Computed values

When a nanosheet of ordered Hf$_{0.2}$Zr$_{0.8}$Se$_{2}$ (C2/m) (2 layers) is calculated with r2SCAN+D3(BJ), the calculated minimum direct energy gap is 0.816 eV. We ran HSE12s on Zr incorporated on the Sc sublattice in Pt$_{3}$RhSc$_{3}$ (R$\bar{3}$) (3.33% Zr) and found that its electronic density of states near the Fermi level (within about 0.4 eV) is 0.393 states/eV per atom.